{"formula": "CsGaCr2O8", "sg": "P-3m1", "xc": "r2SCAN", "quadrupole coupling size (Ga) [MHz]": 1.15, "highest NQR line (Ga) [MHz]": 0.576, "field gradient Vzz (Cr) [×10²¹ V/m²]": 0.029, "field gradient's asymmetry (Cr)": 0.00, "quadrupole coupling size (Cr) [MHz]": 0.106, "highest NQR line (Cr) [MHz]": 0.053}
{"formula": "ThNI", "sg": "P4/nmm", "xc": "r²SCAN+rVV10", "field gradient Vzz (Th) [×10²¹ V/m²]": 35.6, "field gradient's asymmetry (Th)": 0.00, "quadrupole coupling size (Th) [MHz]": 2678, "highest NQR line (Th) [MHz]": 803, "field gradient Vzz (N) [×10²¹ V/m²]": 0.71, "field gradient's asymmetry (N)": 0.00}
{"formula": "Bi2AuY6", "sg": "P-62m", "xc": "r²SCAN+rVV10", "states at the Fermi level per eV per atom of its element (Y 4d)": 0.72, "states at the Fermi level per eV per atom of its element (Au 5d)": 0.081, "states at the Fermi level per eV per atom of its element (Bi 6s)": 0.013, "states at the Fermi level per eV per atom of its element (Bi 6p)": 0.084}
{"formula": "Li2PbMgCl6", "sg": "R3", "xc": "HSE06", "calculated band gap [eV]": 5.2}
{"formula": "Li2PtO6H6", "sg": "P-3", "xc": "r²SCAN+rVV10", "mean Bader charge (Li) [e]": 0.91, "mean Bader charge (Pt) [e]": 1.64, "mean Bader charge (O) [e]": -1.17, "mean Bader charge (H) [e]": 0.60}
{"formula": "C16H20N2O2", "sg": "P21", "xc": "r²SCAN+rVV10", "volume [Å³ per atom]": 8}
{"formula": "Zn5Rh5Sr2", "sg": "Pmmm", "xc": "r2SCAN", "absorption of a small sphere in water (400 to 700 nm) [μm²/μm³]": 23, "absorption of a small sphere in water (700 to 1350 nm) [μm²/μm³]": 4.7}
{"formula": "AlCoMn2", "sg": "F-43m", "xc": "r2SCAN", "elastic constant (C11) [GPa]": 169, "elastic constant (C12) [GPa]": 74.3, "elastic constant (C44) [GPa]": 146}
{"formula": "CsLi2S3H3", "sg": "P21/m", "xc": "r2SCAN", "elastic constant (C46) [GPa]": 2.6}
{"formula": "Fe2CoZnC", "sg": "C2/m", "xc": "r2SCAN", "electrons per atom (filled shells, Fe 3d)": 6.7, "band centre from the Fermi level (filled shells, Fe 3d) [eV]": -2.82, "electrons per atom (filled shells, Co 3d)": 7.7, "band centre from the Fermi level (filled shells, Co 3d) [eV]": -2.48, "electrons per atom (filled shells, Zn 3d)": 10, "band centre from the Fermi level (filled shells, Zn 3d) [eV]": -7.30}
{"formula": "TcAuBr6", "sg": "C2/m", "xc": "r²SCAN+rVV10 shifted to the HSE06 gap", "refractive index at long wavelengths": 2.79, "electronic permittivity": 7.78, "refractive index at 589 nm": 2.43, "birefringence at long wavelengths": 0.745, "birefringence at 589 nm": 1.133, "onset of direct absorption at 1 per μm [eV]": 1.31}
{"formula": "InAuNiZr", "sg": "F-43m", "xc": "r2SCAN", "mean Bader charge (Zr) [e]": 1.63, "mean Bader charge (Ni) [e]": -0.67, "mean Bader charge (Au) [e]": -1.27, "mean Bader charge (In) [e]": 0.31}
{"formula": "Ga2NiO4", "sg": "Imma", "xc": "r²SCAN+U", "distance to the next valence band of its spin [eV]": 0.22}
{"formula": "C8H12N2O4S2Zn", "sg": "P21", "xc": "HSE06", "calculated least direct gap [eV]": 5.42, "calculated band gap with spin-orbit coupling [eV]": 5.39}
{"formula": "Cs2RuO2F4", "sg": "C2/m", "xc": "r2SCAN", "distance to the next valence band [eV]": 1.62}
{"formula": "YMoGe", "sg": "Pnma", "xc": "r2SCAN", "resistivity times mean free path along worst axis [×10⁻¹⁶ Ω m²]": 36.6}
{"formula": "CuTi6C4", "sg": "Cmcm", "xc": "r2SCAN", "volume [Å³ per atom]": 12}
{"formula": "PdNi2CoN", "sg": "P4/mmm", "xc": "r2SCAN", "mean Bader charge (Co) [e]": 0.74, "mean Bader charge (Ni) [e]": 0.50, "mean Bader charge (Pd) [e]": -0.44, "mean Bader charge (N) [e]": -1.30}
{"formula": "In2K2As3", "sg": "P21/c", "xc": "r²SCAN+rVV10", "calculated band gap [eV]": 1.3}
{"formula": "Cu4FeSe4", "sg": "I-42m", "xc": "r2SCAN", "mean Bader basin volume (Cu) [Å³]": 14.2, "mean Bader basin volume (Fe) [Å³]": 11.6, "mean Bader basin volume (Se) [Å³]": 26.0}
{"formula": "TiBi3K3S8", "sg": "R-3m", "xc": "r²SCAN+rVV10", "energy above hull [meV/atom]": 24, "cohesive energy [eV/atom]": 3.70, "density [g/cm³]": 4.29, "formation energy with spin-orbit coupling [eV/atom]": -0.970}
{"formula": "N2H8CrF6", "sg": "P-3m1", "xc": "r²SCAN+U+rVV10", "effective density of valence states at 300 K [per cm³]": 8.9e+20, "distance to the next valence band of its spin [eV]": 0.00, "distance to the valence top of the other spin [eV]": 1.59}
{"formula": "La6N5F", "sg": "C2/m", "xc": "r2SCAN", "elastic constant (C11) [GPa]": 196, "elastic constant (C12) [GPa]": 73.3, "elastic constant (C13) [GPa]": 78.4, "elastic constant (C22) [GPa]": 200, "elastic constant (C23) [GPa]": 78.8, "elastic constant (C33) [GPa]": 199}
{"formula": "GeSeS", "sg": "P21/c", "xc": "r²SCAN+rVV10", "mean electron effective mass [electron masses]": 0.66}